First-principles data

| crystal | symmetry | method | real dielectric function ε1(633 nm) | absorptive part ε2 of the complex permittivity for 633 nm light |
|---|---|---|---|---|
| Ba2RuAgN | P4/mmm | r2SCAN+rVV10 | -3.8 | 12 |
| Nb12GaSn3 | Pmmm, no. 47 | r²SCAN | 1.6 | 26 |
| HfTiRh2 | P4/mmm, no. 123 | r²SCAN | 1.8 | 17 |
| Ga6Ge5 | R-3c, no. 167 | r²SCAN | 11 | 51 |
| YMgCu2Si2 | P-3m1, no. 164 | r²SCAN | 3.1 | 16 |
| WCoB | P2_1/m, no. 11 | r²SCAN | 6.2 | 34 |
| LaMgCuSn2 | I-4m2, no. 119 | r²SCAN | 5.5 | 22 |
| Fe2IrGa | F-43m, no. 216 | r²SCAN | -6.7 | 29 |